DFT results

According to r2SCAN, the Ni3Te2Se4(010) surface [#12] (7.3-Å-thick slab) has an E_vac − EF of 5.12 eV.

According to HSE06, the WCuAl(0001) surface [#151] (10.6-Å-thick slab) has an E_vac − EF of 4.51 eV.

At the r2SCAN level, the BaAg2(11-20) surface [#191] (9.6-Å-thick slab) shows an E_vac − EF of 2.88 eV.

According to BEEF-vdW, the Au3Ag2(110) surface [#83] (18.0-Å-thick slab) has an E_vac − EF of 4.75 eV.

According to rMS-RPBEl, the Y3PdAg2(11-20) surface [#164] (10.0-Å-thick slab) has an E_vac − EF of 3.04 eV.

According to PBEsol, the BaFe2Si2(100) surface [#139] (8.1-Å-thick slab) has an E_vac − EF of 3.34 eV.

According to LDA, the Cu2Al3(11-20) surface [#164] (4.1-Å-thick slab) (remark: doubtful) has an E_vac − EF of 4.39 eV.

At the vdW-DF3-opt2 level, the InGa2N2As(010) surface [#44] (5.4-Å-thick slab) shows an E_vac − EF of 4.42 eV.